Computed values

## orthorhombic Hf₃Cu₄Ge₄ (space group Immm, #71)
r2SCAN results
reflectance (λ = 450 nm): 50 %
reflectance (λ = 550 nm): 49 %
reflectance (λ = 633 nm): 46 %
reflectance (λ = 650 nm): 46 %

## orthorhombic ZnInSnS₄ (space group Imma, #74)
r2SCAN results
reflectance (λ = 450 nm): 28 %
reflectance (λ = 550 nm): 24 %
reflectance (λ = 633 nm): 20 %
reflectance (λ = 650 nm): 20 %

## MgRhCu2 (space group F-43m)
r2SCAN results
reflectance (λ = 450 nm): 53 %
reflectance (λ = 550 nm): 56 %
reflectance (λ = 633 nm): 62 %
reflectance (λ = 650 nm): 62 %

## Ho3Pd4Ge4 (space group Immm)
r2SCAN results
reflectance (λ = 450 nm): 45 %
reflectance (λ = 550 nm): 46 %
reflectance (λ = 633 nm): 45 %
reflectance (λ = 650 nm): 45 %

## monoclinic Mg₁₃Ir (space group C2/m, #12)
r2SCAN results
reflectance (λ = 450 nm): 77 %
reflectance (λ = 550 nm): 78 %
reflectance (λ = 633 nm): 77 %
reflectance (λ = 650 nm): 77 %

## tetragonal MgPd₁₂Bi₃ (space group P4/mmm, #123)
r2SCAN results
reflectance (λ = 450 nm): 65 %
reflectance (λ = 550 nm): 67 %
reflectance (λ = 633 nm): 65 %
reflectance (λ = 650 nm): 64 %

## Ba3MgZn (space group Cmcm)
r2SCAN results
reflectance (λ = 450 nm): 52 %
reflectance (λ = 550 nm): 55 %
reflectance (λ = 633 nm): 50 %
reflectance (λ = 650 nm): 53 %

## tetragonal La₂PdAl₇ (space group I4₁md, #109)
r2SCAN results
reflectance (λ = 450 nm): 59 %
reflectance (λ = 550 nm): 59 %
reflectance (λ = 633 nm): 60 %
reflectance (λ = 650 nm): 60 %